2×1-reconstructed silicon (001) surface passivated with hydrogen, reaction GeH3SiH3(g) + H* → GeH3* + SiH4(g) (exchange with a surface group; the molecule's Ge atom gives one of its own H atoms to the leaving group, and takes the surface's) at a surface Si atom, lateral cell size 2.36 nm²
functional: rev-vdW-DF2//r2SCAN+rVV10
remark: not checked against measurements
activation barrier (from the adsorbed state): 1.46 eV
transition-state energy (relative to the separated reactants): 1.08 eV
reverse barrier (from the adsorbed products): 1.56 eV
overall barrier (largest rise from any state to a later one, desorption included): 1.46 eV

gaseous TeMePh, name: methyl(phenyl)tellurium
functional: r2SCAN-D4//ωB97X-D3(BJ)
remark: not checked against measurements; the ion is at best metastable
adiabatic electron affinity (the anion is in loosely held pieces): 0.17 eV
anion vertical detachment energy (the anion is in loosely held pieces): 2.14 eV

amorphous In2O3, O atom (bonded to 4 In; 3.96 Å from the defect) at an O vacancy holding two H (charge 0; as two H on metals; the missing O was bonded to 4 In; nearest metals In at 2.1 Å, In at 2.2 Å, In at 2.4 Å, In at 2.9 Å and In at 3.9 Å)
functional: DFT (r2SCAN)
remark: such values missed their lab check; a learned potential made the glass
quadrupole coupling C_Q of ¹⁷O: 2.19 MHz
field-gradient asymmetry η: 0.70

hydroxylated β-Ga2O3(010), with 5.8 terminal OH and 5.8 bridging OH per nm², etch step HF(g) → F (on 1 Ga) + H (on 1 O) (HF splitting its H-F bond, starting over Ga and O), 1.37 nm² cell
functional: r2SCAN+rVV10
change in the cell's outward dipole (with the products adsorbed, from the surface before the step): -0.13 e Å

HfZrO4 (space group Pc), C on O's site next to La on Zr's site, polar orthorhombic phase, Hf and Zr in alternate (001) planes, charge +1, on the O site with 2 Hf at 2.13 to 2.25 Å and 2 Zr at 2.13 to 2.26 Å, atom: O with 1 C at 1.52 Å, 2 Hf at 2.16 to 2.33 Å and 2 Zr at 2.32 to 2.80 Å, 1.5 Å from the defect
functional: r2SCAN ΔSCF
remark: such values missed their lab check
core-level O 1s binding-energy shift (relative to the same site in the perfect crystal): 1.58 eV
core-level O 1s binding-energy shift (relative to the mean over O's sites in the perfect crystal): 1.80 eV
initial-state part of the O 1s shift (relative to the same site in the perfect crystal): 1.69 eV
final-state (screening) part of the O 1s shift (relative to the same site in the perfect crystal): -0.11 eV

TaN (space group Fm3̄m), unsupported (100) film with a thickness of 0.22 nm, made, conduction along [011] at 300 K, thickness of 1 atomic plane
functional: PBEsol on rescaled r2SCAN geometries
remark: not checked against measurements
ballistic conductance per width (Fermi level shifted by -0.2 eV): 5.33 G₀/nm
ballistic conductance per width (Fermi level shifted by -0.1 eV): 5.53 G₀/nm
ballistic conductance per width (Fermi level shifted by +0.1 eV): 5.85 G₀/nm
ballistic conductance per width (Fermi level shifted by +0.2 eV): 5.99 G₀/nm

a single Au adatom on Mo(100)
functional: transition-state theory on PBEsol
remark: the same calculation in r2SCAN+rVV10 missed its lab check on barriers; a lower route may have been missed
rate per path of hopping in the second easiest direction (25 °C): 300 s⁻¹
rate per path of hopping in the second easiest direction (100 °C): 27000 s⁻¹
rate per path of hopping in the second easiest direction (250 °C): 4.5e+06 s⁻¹
rate per path of hopping in the second easiest direction (400 °C): 7.6e+07 s⁻¹

surface reaction TiCl₄* + SiI₃* ⟶ TiCl₃* + SiClI₃* on the Si/Ti-terminated Ti₅Si₃(0001) slab
functional: harmonic transition-state theory on rev-vdW-DF2
remark: this method missed its lab check on barriers; the program warned about an electronic state; an adsorbed state has a lower form, perhaps behind a barrier; a pose with a barely broken bond is lower; close to its periodic image, so may depend on the cell's size; a much lower path may exist; the path's real top is probably higher; only an estimate, as no saddle converged
log10 of the backward rate constant in s⁻¹ (300 °C, per site at unit coverages): 1.9